DFT results

Compound; Symmetry; Case; Method; Remark; Spin-up minus spin-down electron count in the atom's Voronoi cell [electrons]
4H-SiC; P63mc; Au on Si's site, 4H polytype, charge 0, spin 3/2, on the hexagonal site of Si, about C3v symmetry, nucleus: C with 4 Si at 1.87 to 1.89 Å, 4.8 Å from the atom with the most spin, mean of 3 alike; r2SCAN on HSE06 geometries; -; 0.028
orthorhombic HfO2; Pca21; complex of a hydrogen interstitial defect and an yttrium-for-hafnium substitution, charge -1, spin 1/2, about C1 symmetry, nucleus: Hf with 7 O at 2.01 to 2.27 Å and 1 H at 2.18 Å, 2.18 Å from the atom with the most spin; DD-PBE0 on HSE06 geometries; "this charge is never the stable one; the electron may be partly the host's own"; 0.063